Calculated properties

| crystal | symmetry | theory | result |
|---|---|---|---|
| VPd8Al2 | C2/m | r²SCAN | 3d-projected local density of states at the Fermi level per eV per vanadium atom 1.34; 4d-projected local density of states at the Fermi level per eV per palladium atom 0.25; 3p-projected local density of states at the Fermi level per eV per aluminum atom 0.28 |
| Ag2ZnGeTe4 | I-42m | r²SCAN+rVV10 | 4d-projected local density of states at the Fermi level per eV per silver atom 0.015; 3d-projected local density of states at the Fermi level per eV per zinc atom 0.001; 4s-projected local density of states at the Fermi level per eV per germanium atom 0.011; 4p-projected local density of states at the Fermi level per eV per germanium atom 0.001; 5s-projected local density of states at the Fermi level per eV per tellurium atom 0.001; 5p-projected local density of states at the Fermi level per eV per tellurium atom 0.044 |
| LiCeGe2 | Pnma | r²SCAN | 5d-projected local density of states at the Fermi level per eV per cerium atom 0.39; 4f-projected local density of states at the Fermi level per eV per cerium atom 0.31; 4s-projected local density of states at the Fermi level per eV per germanium atom 0.014; 4p-projected local density of states at the Fermi level per eV per germanium atom 0.14 |
| Ba2PdIn7 | P-4m2 | r²SCAN | 5d-projected local density of states at the Fermi level per eV per barium atom 0.50; 4d-projected local density of states at the Fermi level per eV per palladium atom 0.27; 5s-projected local density of states at the Fermi level per eV per indium atom 0.062; 5p-projected local density of states at the Fermi level per eV per indium atom 0.36 |
| Heusler Fe2VSi | - | r²SCAN | 3d-projected local density of states at the Fermi level per eV per iron atom 0.38; 3d-projected local density of states at the Fermi level per eV per vanadium atom 0.47; 3p-projected local density of states at the Fermi level per eV per silicon atom 0.11 |
| YCu2Ga | P63/mmc | r²SCAN | 4d-projected local density of states at the Fermi level per eV per yttrium atom 1.06; 3d-projected local density of states at the Fermi level per eV per copper atom 0.14; 4s-projected local density of states at the Fermi level per eV per gallium atom 0.024; 4p-projected local density of states at the Fermi level per eV per gallium atom 0.59 |
| Rh5Zn2GaB2 | P4/mbm | r²SCAN | 4d-projected local density of states at the Fermi level per eV per rhodium atom 0.31; 3d-projected local density of states at the Fermi level per eV per zinc atom 0.007; 4s-projected local density of states at the Fermi level per eV per gallium atom 0.016; 4p-projected local density of states at the Fermi level per eV per gallium atom 0.16; 2p-projected local density of states at the Fermi level per eV per boron atom 0.13 |
| Mg5Pt6Ag | Immm | r²SCAN | 5d-projected local density of states at the Fermi level per eV per platinum atom 0.21; 4d-projected local density of states at the Fermi level per eV per silver atom 0.063 |